Calculated properties

At the GGA-PBEsol level, NiPdCo2Ge4 (space group Pm) shows a distance from nickel to the closest atom in its first coordination shell of 2.361 Å and a maximum first-shell bond length around nickel of 2.874 Å.
At the GGA-PBE level, Ni2Co3Si10 (space group C2/m) shows a distance from nickel to the closest atom in its first coordination shell of 2.329 Å and a maximum first-shell bond length around nickel of 2.360 Å.
According to GGA-PBE, wilkmanite (trinickel tetraselenide) (space group C2/m) has a distance from nickel to the closest atom in its first coordination shell of 2.400 Å and a maximum first-shell bond length around nickel of 2.687 Å.
At the GGA-PBEsol level, ordered NiGe0.5Si0.5 (space group P2_1) shows a distance from nickel to the closest atom in its first coordination shell of 2.335 Å and a maximum first-shell bond length around nickel of 2.945 Å.
According to GGA-PBE, NiCu2Al (space group P2/m) has a distance from nickel to the closest atom in its first coordination shell of 2.515 Å and a maximum first-shell bond length around nickel of 2.726 Å.
At the LDA level, NiCu (space group C2/m) shows a distance from nickel to the closest atom in its first coordination shell of 2.409 Å and a maximum first-shell bond length around nickel of 2.476 Å.
At the GGA-PBE level, Ni3PtSi4 (space group Pm) shows a distance from nickel to the closest atom in its first coordination shell of 2.262 Å and a maximum first-shell bond length around nickel of 2.797 Å.
According to GGA-PBE, NiPt3GeSi3 (space group Pm) has a distance from nickel to the closest atom in its first coordination shell of 2.366 Å and a maximum first-shell bond length around nickel of 2.983 Å.
At the GGA-PBEsol level, Ni3CoSi8 (space group C2/m) shows a distance from nickel to the closest atom in its first coordination shell of 2.303 Å and a maximum first-shell bond length around nickel of 2.343 Å.
According to LDA, NiPt5Ge2Si2 (space group Cm) has a distance from nickel to the closest atom in its first coordination shell of 2.417 Å and a maximum first-shell bond length around nickel of 2.715 Å.
According to GGA-PBEsol, Ni3PtGeSi3 (space group Pm) has a distance from nickel to the closest atom in its first coordination shell of 2.240 Å and a maximum first-shell bond length around nickel of 2.808 Å.
According to r²SCAN, NiPtSi2 (space group Pm) has a distance from nickel to the closest atom in its first coordination shell of 2.279 Å and a maximum first-shell bond length around nickel of 2.836 Å.